DFT results

Task: estimate the HSE06 on r²SCAN geometries result for a Ga atom (neighbours O at 1.81, 1.82 and 1.90 Å; nearest metal Zn at 2.78 Å; 1.78 Å from the defect) with the most spin in its sphere at an O vacancy (charge +1; the missing O was bonded to 1 In, 2 Ga and 1 Zn; nearest metals Ga at 1.8 Å, In at 1.9 Å, Ga at 2.1 Å, Zn at 2.5 Å and Zn at 3.5 Å) in a-In–Ga–Zn–O with cation ratio In:Ga:Zn = 1:2:1 (remark: a learned potential made the glass; this form is never the stable one in HSE06).
Answer: local s spin magnetization inside the PAW sphere 0.053 electrons, atomic p spin population (PAW sphere) 0.093 electrons and on-site d spin population (PAW sphere) 0.020 electrons

Q: What does DFT-r2SCAN give for a Ga atom (neighbours O at 1.86, 1.87, 1.88 and 1.90 Å; nearest metal Ga at 2.89 Å; 2.11 Å from the defect) at an O vacancy (charge +2; the missing O was bonded to 3 Ga; nearest metals Ga at 1.9 Å, Ga at 2.0 Å, Ga at 2.1 Å, Ga at 2.7 Å and Ga at 2.9 Å) in amorphous Ga2O3 (remark: not checked against measurements; a learned potential made the glass; without the cell's charged background, about 0.2 eV higher per unit of positive charge; with the core hole its sign may differ)?
A: The initial-state Ga 1s core-level binding energy shift relative to the Ga average in the defect-free film is 0.60 eV and the change in the atom's initial-state Ga 1s binding energy on introducing the defect is 0.39 eV.

Q: What does harmonic transition-state theory on rev-vdW-DF2 give for the dissociation of adsorbed MoOI into adsorbed MoI and O on Mo(321) (remark: this method missed its lab check on barriers)?
A: The log10 of the forward rate coefficient in s⁻¹ at 200 °C is 6.0, the log10 of the forward rate coefficient in s⁻¹ at 300 °C is 7.2, the log10 of the forward rate coefficient in s⁻¹ at 400 °C is 8.0 and the log10 of the site-normalized backward rate constant in s⁻¹ at unit coverages, 300 °C is 7.8.

Q: What does ωB97X-D3(BJ) give for gaseous Mn(MeCp) (name: (methylcyclopentadienyl)manganese)?
A: The Mn Hirshfeld charge is 0.16 e, the Hirshfeld (stockholder) charge of the MeCp moiety is -0.16 e, the integrated spin density on the Mn atom (Hirshfeld partitioning) is 5.70 and the Hirshfeld-partitioned spin population of the methylcyclopentadienide ligand is 0.30.